DFT results

We ran DFT-HSE06 on GeSiS4 in I-4 and found that its theoretical least direct gap is 3.79 eV.
When rocksalt nickel oxide is calculated with r²SCAN+rVV10, the density is 6.94 g/cm³, the energy above competing phases is -63 meV/atom and the cohesive energy is 5.09 eV/atom. As measured, NiO (Fm-3m) has a density of 6.67 g/cm³ (bunsenite) and a cohesive energy of 4.7237 eV per atom (cubic, 0 K).